Interstitial H next to interstitial H in 4H-SiC (P63mc) (4H polytype, charge -1, spin 1/2, about C1 symmetry, nucleus: Si with 4 C at 1.89 to 1.90 Å and 1 H at 1.90 Å, 1.9 Å from the atom with the most spin) was studied in HSE06 hybrid DFT (remark: this charge is never the stable one), where its net spin on the atom (in its Voronoi cell) equals 0.017 electrons, its net s spin on the atom (in its PAW sphere) equals 0.005 electrons, its net p spin on the atom (in its PAW sphere) equals -0.004 electrons and its net d spin on the atom (in its PAW sphere) equals 0.014 electrons.
A substitutional iron dopant in diamond cubic Si (Fd3̄m) (charge +1, spin 3/2, about Cs symmetry, nucleus: Si with 4 Si at 2.35 to 2.38 Å, 3.92 Å from the atom with the most spin) was studied in PBEsol on HSE06 geometries (remark: not fully relaxed; another electronic state than HSE06's; may be spin-contaminated; not a gapped ground state in this method; sensitive to the k-mesh), where its net spin on the atom (in its Voronoi cell) equals 0.018 electrons.
Sn on Si's site next to a vacancy of O in alpha-quartz SiO2 (P3221) (charge -1, spin 1/2, about C1 symmetry, nucleus: Sn with 3 O at 2.02 to 2.04 Å, part of the defect and with the most spin) was studied in HSE06 hybrid DFT, where its net spin on the atom (in its Voronoi cell) equals 0.351 electrons, its net s spin on the atom (in its PAW sphere) equals 0.168 electrons, its net p spin on the atom (in its PAW sphere) equals 0.091 electrons, its net d spin on the atom (in its PAW sphere) equals 0.028 electrons and its net f spin on the atom (in its PAW sphere) equals 0.004 electrons.
Within r2SCAN on HSE06 geometries, the germanium vacancy in rutile GeO₂ (charge -3, spin 1/2, about C1 symmetry, nucleus: O with 2 Ge at 1.77 to 1.78 Å, 2.79 Å from the atom with the most spin) is found to have a net spin on the atom (in its Voronoi cell) of 0.040 electrons.
Within PBEsol on HSE06 geometries, Ti on In's site next to a vacancy of In in bixbyite In2O3 (Ia-3) (charge -1, spin 1/2, on the In site with 6 O at a mean 2.18 Å and the In site with 6 O at a mean 2.19 Å, about C1 symmetry, nucleus: In with 6 O at 2.13 to 2.23 Å, 4.7 Å from the atom with the most spin) (remark: this charge is never the stable one) is found to have a net spin on the atom (in its Voronoi cell) of 0.000 electrons.
A pair made of the gallium vacancy and a hydrogen interstitial in zincblende GaAs (charge -1, spin 1/2, about Cs symmetry, nucleus: As with 4 Ga at 2.45 to 2.47 Å, 4.14 Å from the atom with the most spin, mean of 2 alike) was studied in r2SCAN on HSE06 geometries (remark: probably depends on the cell's size), where its net spin on the atom (in its Voronoi cell) equals 0.025 electrons.
A chromium-on-silicon substitution in β-Si₃N₄ (P6₃/m) (charge +1, spin 1/2, about Cs symmetry, nucleus: Si with 4 N at 1.72 to 1.77 Å, 3.06 Å from the atom with the most spin) was studied in HSE06 hybrid DFT, where its net spin on the atom (in its Voronoi cell) equals 0.003 electrons, its net s spin on the atom (in its PAW sphere) equals 0.001 electrons and its net p spin on the atom (in its PAW sphere) equals 0.003 electrons.
A lanthanum-on-hafnium substitution in ordered Hf₀.₅Zr₀.₅O₂ (Pc) (polar orthorhombic phase, Hf and Zr in alternate (001) planes, charge +1, spin 1, about C1 symmetry, nucleus: La with 8 O at 2.29 to 3.04 Å, part of the defect, 4.7 Å from the atom with the most spin) was studied in PBEsol on HSE06 geometries (remark: a lower, rearranged state exists; the defect's images may have set the spin's place), where its net spin on the atom (in its Voronoi cell) equals 0.049 electrons.
Within DD-PBE0 on HSE06 geometries, an yttrium-on-aluminum substitution in alpha-Al₂O₃ (R3̄c) (charge +1, spin 1/2, about C1 symmetry, nucleus: Al with 5 O at 1.79 to 2.00 Å, 2.34 Å from the atom with the most spin) is found to have a net spin on the atom (in its Voronoi cell) of -0.004 electrons.
Within HSE06 hybrid DFT, a titanium-on-hafnium substitution in monoclinic HfO₂ (P2₁/c) (charge -2, spin 1, about C1 symmetry, nucleus: Hf with 7 O at 2.06 to 2.25 Å, 4.02 Å from the atom with the most spin) is found to have a net spin on the atom (in its Voronoi cell) of 0.004 electrons and a net d spin on the atom (in its PAW sphere) of 0.004 electrons.
A fluorine-on-oxygen substitution in monoclinic ZrO₂ (P2₁/c) (charge 0, spin 1/2, on the O site with 3 Zr at a mean 2.09 Å, about C1 symmetry, nucleus: Zr with 7 O at 2.06 to 2.29 Å, 5.73 Å from the atom with the most spin) was studied in HSE06 hybrid DFT, where its net spin on the atom (in its Voronoi cell) equals 0.008 electrons, its net s spin on the atom (in its PAW sphere) equals 0.002 electrons and its net d spin on the atom (in its PAW sphere) equals 0.006 electrons.
Within PBEsol on HSE06 geometries, a gold-on-gallium substitution in InGaZnO₄ (P2/m) (Ga and Zn ordered in rows, charge +1, spin 1/2, about Cs symmetry, nucleus: In with 6 O at 2.13 to 2.23 Å, 4.85 Å from the atom with the most spin, mean of 2 alike) is found to have a net spin on the atom (in its Voronoi cell) of 0.000 electrons.
Within HSE06 hybrid DFT, a boron-on-silicon substitution in HfSiO₄ (I4₁/amd) (charge +1, spin 1, about C2v symmetry, nucleus: Si with 4 O at 1.62 to 1.63 Å, 3.53 Å from the atom with the most spin, mean of 2 alike) (remark: a lower, rearranged state exists) is found to have a net spin on the atom (in its Voronoi cell) of -0.001 electrons.
A vacancy of Ge in zinc-blende SiGe (F-43m) (an ordered alloy, charge -3, spin 1/2, about C2v symmetry, nucleus: Si with 4 Ge at 2.40 to 2.43 Å, 4.32 Å from the atom with the most spin, mean of 4 alike) was studied in DD-PBE0 on HSE06 geometries (remark: a lower, rearranged state exists; the state is in doubt), where its net spin on the atom (in its Voronoi cell) equals 0.017 electrons.
Within DD-PBE0 on HSE06 geometries, a platinum-on-zinc substitution in wurtzite ZnO (charge +2, spin 1, about C3v symmetry, nucleus: Pt with 5 O at 2.00 to 2.03 Å, part of the defect and with the most spin) (remark: the ground state is unsure) is found to have a net spin on the atom (in its Voronoi cell) of 1.058 electrons.
Within r2SCAN on HSE06 geometries, the germanium self-interstitial in diamond-cubic Ge (Fd3̄m) (at the measured lattice, charge +1, spin 1/2, about Cs symmetry, nucleus: Ge with 6 Ge at 2.47 to 2.88 Å, part of the defect, 2.49 Å from the atom with the most spin) (remark: this charge is never the stable one) is found to have a net spin on the atom (in its Voronoi cell) of 0.056 electrons.
Within PBEsol on HSE06 geometries, a copper-on-silicon substitution in sinoite (Si₂N₂O) (charge +1, spin 2, about C1 symmetry, nucleus: Si with 1 O at 1.61 Å and 3 N at 1.71 to 1.74 Å, 3.15 Å from the atom with the most spin, mean of 2 alike) is found to have a net spin on the atom (in its Voronoi cell) of 0.008 electrons.
Within r2SCAN on HSE06 geometries, a substitutional copper dopant in cubic diamond (C) (charge -2, spin 1/2, about Cs symmetry, nucleus: C with 4 C at 1.53 to 1.55 Å, 3.96 Å from the atom with the most spin, mean of 2 alike) is found to have a net spin on the atom (in its Voronoi cell) of 0.024 electrons.
Within HSE06 hybrid DFT, a copper-on-gallium substitution in wurtzite GaN (P6₃mc) (charge 0, spin 1, about Cs symmetry, nucleus: Cu with 4 N at 1.96 to 1.99 Å, part of the defect and with the most spin) is found to have a net spin on the atom (in its Voronoi cell) of 0.837 electrons, a net s spin on the atom (in its PAW sphere) of -0.009 electrons, a net p spin on the atom (in its PAW sphere) of 0.030 electrons and a net d spin on the atom (in its PAW sphere) of 0.787 electrons.